{"formula": "amorphous Si3N4 with 4.3 NH2 and 4.3 NH per 100 Å² of surface", "case": "reaction [C4H7O2]* + HfCl4 → Cl* + [C4H7O2]HfCl3 at a full inhibitor layer of butanoic acid (bound by nPrCOOH + NH2* → C4H7O2* + NH3; 4.3 per nm²), less one molecule per cell,, 1.16 nm² cell", "xc": "HSE06-D3(BJ)//r2SCAN+rVV10", "remark": "not checked against measurements; an unconfirmed saddle; its edge-sharing tetrahedra may be unusually reactive; one patch of a glass that a learned potential made; the slab has a lower form", "transition-state level, with the zero of energy at the separated reactants [eV]": 0.38, "activation barrier from the adsorbed state [eV]": 1.98}